* B2 SnTe: MS2 enthalpy of formation -0.07 eV per atom; vs experimental value: SnTe (Fm-3m): formation enthalpy = -60.7 kJ/mol (298 K)
* Cs2LiNF6 (Fm-3m): DFT-HSE06 (remark: doubtful) directionally averaged hole effective mass (harmonic mean) 3.685 m_e
* Cr8Co (I4/mmm, No. 139), +4.5% equibiaxial strain in (001): MS0 calculated bandgap 0.00 eV
* CsSrCaO6Br (R3, No. 146): SevenNet-l3i5 (machine-learned potential) (remark: without LO-TO splitting) ω_max(Γ) 576 cm⁻¹
* Y2ZnSi (P4/mmm, No. 123): RPA@r2SCAN (remark: doubtful: it includes the strain energy of another functional's geometry) enthalpy of formation -0.49 eV per atom
* Ba2CdF6 (I4/mmm, No. 139), at the lattice parameters of Ba2MgF6: HSE06+BSE binding energy of the lowest Q = 0 exciton 0.895 eV, energy of the first bright exciton 6.726 eV, n_BSE(589 nm) 1.665
* CdCr2Te4 (Fd-3m, No. 227): DFT-r2SCAN net spin moment 0.86 μB per atom
* Ca4SbSe2Cl (I4/mmm, No. 139): DFT-PBEsol B0 43 GPa
* Y2AuMg (Fm-3m, No. 225), +1% equibiaxial strain in (111): DFT-PBEsol density of electronic states g(E) within roughly 0.2 eV on either side of the Fermi level 0.870 states/eV per atom, Fermi-surface average of vF 3.265 10⁵ m/s, strain energy 1.539 meV atom⁻¹, mean biaxial stress (tension positive) 1.119 GPa
* ordered Ba0.25Ca0.75O3 (C2, No. 5): DFT (LDA) conduction-band effective mass 2.57 m_e
* Ni2Ag2Cu3Al3 (Cm, No. 8), at p = 6 GPa: PET-OMat-S (machine-learned potential) mean atomic volume 13.5 Å³ per atom
* In2Ga2STe5 (Cm), +3% biaxial strain in the (100) plane: DFT-HSE06 calculated lowest direct bandgap 0.824 eV, strain energy 9.533 meV atom⁻¹, mean biaxial stress (tension positive) 1.501 GPa